Computed values

With DFT-r2SCAN, we obtain for Ag$_{2}$PuS$_{3}$ (space group Immm) an Ag local moment of -0.05 Bohr magnetons and a Pu local moment of 4.25 Bohr magnetons.
Calculations on V5Mo4Au (space group P4/mmm) with DFT-r2SCAN yield an Au local moment of 0.09 Bohr magnetons.
Calculations on Li$_{2}$CaPaS$_{4}$ (space group I$\bar{4}$m2) with DFT-r2SCAN yield a Pa local moment of 0.88 Bohr magnetons.
Calculations on Rb$_{3}$CrBr$_{6}$ (space group R$\bar{3}$c) with r²SCAN+U+rVV10 yield a Cr local moment of 2.93 Bohr magnetons.
Calculations on CoRh2Ir (space group I-4m2) with DFT-r2SCAN yield a Co local moment of 2.17 Bohr magnetons and an Ir local moment of 0.32 Bohr magnetons.
With r²SCAN+rVV10, we obtain for C$_{4}$H$_{8}$Cl$_{2}$CoO$_{2}$ (space group C2/c) a Co local moment of 2.55 Bohr magnetons, an O local moment of 0.03 Bohr magnetons and a Cl local moment of 0.09 Bohr magnetons.
With DFT-r2SCAN, we obtain for Na$_{5}$Cd$_{3}$F$_{12}$ (space group P$\bar{6}$2m) a Cd local moment of 0.07 Bohr magnetons.
With DFT-r2SCAN, we obtain for RbPuNbO$_{6}$ (space group C2) a Pu local moment of 1.73 Bohr magnetons.
Calculations on K3Tl3CoO8 (space group R-3m) with DFT-r2SCAN yield a Co local moment of 0.92 Bohr magnetons.
Calculations on EuAuIn2 (space group Cmcm) with DFT-r2SCAN yield a Eu local moment of 6.85 Bohr magnetons.
With r²SCAN+U+rVV10, we obtain for KSrCrBr$_{6}$ (space group P$\bar{3}$1c) a Cr local moment of 2.92 Bohr magnetons.
With r²SCAN+U, we obtain for CsZnPuCl$_{6}$ (space group P312) a Pu local moment of 4.72 Bohr magnetons.
Calculations on Fr2NaGdI6 (space group Fm-3m) with r²SCAN+rVV10 yield a Gd local moment of 7.00 Bohr magnetons.
With r²SCAN+U, we obtain for MnRhGeO$_{6}$ (space group P4$_{2}$nm) a Mn local moment of 2.61 Bohr magnetons and a Rh local moment of -0.48 Bohr magnetons.
With r²SCAN+U, we obtain for CuNi9O10 (space group P-1) a Cu local moment of -0.62 Bohr magnetons.
With DFT-r2SCAN, we obtain for SbP$_{4}$O$_{12}$ (space group P2$_{1}$) a Sb local moment of 0.15 Bohr magnetons.
With DFT-r2SCAN, we obtain for Gd$_{4}$PtSi$_{3}$ (space group Pm) a Pt local moment of -0.06 Bohr magnetons.
Calculations on Ti$_{2}$Fe$_{3}$Ir (space group P6$_{3}$/mmc) with DFT-r2SCAN yield a Ti local moment of -0.95 Bohr magnetons, a Fe local moment of 2.57 Bohr magnetons and an Ir local moment of 0.38 Bohr magnetons.
With r²SCAN+U, we obtain for Fr$_{2}$CoF$_{6}$ (space group Fm$\bar{3}$m) a Co local moment of 0.91 Bohr magnetons.
Calculations on TlNpMoO6 (space group P-31c) with DFT-r2SCAN yield a Np local moment of 1.76 Bohr magnetons.
Calculations on HfZr$_{3}$Co$_{8}$ (space group R3m) with DFT-r2SCAN yield a Hf local moment of -0.30 Bohr magnetons.
Calculations on KCdPuBr$_{6}$ (space group P$\bar{3}$1c) with r²SCAN+rVV10 yield a Pu local moment of 4.80 Bohr magnetons.
With r²SCAN+rVV10, we obtain for PuC$_{10}$O$_{2}$N$_{2}$H$_{10}$Cl$_{4}$ (space group P$\bar{1}$) a Pu local moment of 1.62 Bohr magnetons and an O local moment of -0.10 Bohr magnetons.
With r²SCAN+U, we obtain for Rb$_{2}$U(PO$_{4}$)$_{2}$ (space group P$\bar{3}$) a U local moment of 1.70 Bohr magnetons.